TiCoBi (F4̄3m), lattice fixed to that of ZrCoBi; mBJ (remark: doubtful); directionally averaged hole effective mass (harmonic mean): 0.473 m₀; maximum spin magnetic moment on a single atom: 0.654 μ_B